- LiSmP₄O₁₂ [C2/c, #15]: r2SCAN Li-projected mean phonon frequency 398 cm-1, Sm-projected mean phonon frequency 135 cm-1, P-projected mean phonon frequency 644 cm-1, O-projected mean phonon frequency 533 cm-1
- Cu₂In₂Te₃S [C2, #5]: r2SCAN+SOC (remark: The undoped crystal's own electrons and holes change the coefficient by 10 μV/K or more up to 10¹⁸ per cm³ at 600 K and up to 10¹⁹ at 900 K, and the second set's often at heavier doping and lower temperature too. Those values, of which some even have their sign reversed, hang on the gap, and on giving electrons and holes the same relaxation time. r2SCAN usually makes a gap too narrow. HSE06 gives these bands a gap of 0.85 eV) smallest eigenvalue of the σ/τ tensor at zero doping and 300 K 0.0012 ×10¹⁸ per Ω m s, smallest eigenvalue of the σ/τ tensor at zero doping and 600 K 0.089 ×10¹⁸ per Ω m s, smallest eigenvalue of the σ/τ tensor at zero doping and 900 K 0.45 ×10¹⁸ per Ω m s